DFT-HSE06 gives nitrogen on the oxygen site near the interface of a-HfO2 on a-InGaZn4O7 (z = 0.7 Å into a-HfO2 (z = 0 at interface 2), bonding neighbors: 3 Hf) (remark: one site in one model; a metastable level; this method missed its lab check) a (0/-1) charge transition level above the VBM of amorphous InGaZn4O7 of 2.10 eV, a trap depth below the conduction band of amorphous InGaZn4O7, 0/-1 transition of 0.37 eV, a (0/-1) charge transition level above the VBM of amorphous HfO2 of 2.10 eV and a trap depth below the conduction band of amorphous HfO2, 0/-1 transition of 3.46 eV.